{"formula": "cubic diamond (C)", "case": "Zn interstitial defect (Zn_i)", "xc": "r2SCAN", "Bader charge on Zn for defect charge state q = +2 [e]": 1.27, "Bader charge on Zn for defect charge state q = 0 [e]": 0.89, "Bader charge on Zn for defect charge state q = -1 [e]": 0.89, "Bader charge on Zn for defect charge state q = -2 [e]": 0.89}
{"formula": "ordered In0.25Al0.75As", "sg": "P-43m", "case": "Zn interstitial defect (Zn_i), an ordered alloy", "xc": "r2SCAN", "Bader charge on Zn for defect charge state q = +2 [e]": 0.59, "Bader charge on Zn for defect charge state q = 0 [e]": -0.19}